Computed values

At the r2SCAN meta-GGA level, an ordered alloy with Si on 1 of 8 Ga sites in GaN (space group P6<sub>3</sub>mc) (wurtzite-type, uncharged Ga<sub>7</sub>SiN<sub>8</sub> cell in space group P3m1, [0001] tensile loading with all other stresses relaxed to zero) shows a d(Ga–N) of the most stretched bond at tensile strain ε = 0% of 1.987 Å, a d(Ga–N) of the most stretched bond at tensile strain ε = 1% of 2.001 Å, a d(Ga–N) of the most stretched bond at tensile strain ε = 2.5% of 2.024 Å, a d(Ga–N) of the most stretched bond at tensile strain ε = 5% of 2.074 Å, a d(Ga–N) of the most stretched bond at tensile strain ε = 7.5% of 2.152 Å and a d(Ga–N) of the most stretched bond at tensile strain ε = 10% of 2.272 Å.